{"formula": "BeAlPTe", "sg": "R3m", "xc": "DFT-HSE06", "net magnetic moment μ [μB/atom]": 0.00}
{"formula": "Nb5C4N", "sg": "P-3m1", "xc": "DFT-r2SCAN", "net magnetic moment μ [μB/atom]": 0.00}
{"formula": "InMo2Se4", "sg": "R-3m", "xc": "DFT-r2SCAN", "net magnetic moment μ [μB/atom]": 0.00}
{"formula": "ScIr2In", "sg": "Fm-3m", "xc": "DFT-r2SCAN", "net magnetic moment μ [μB/atom]": 0.00}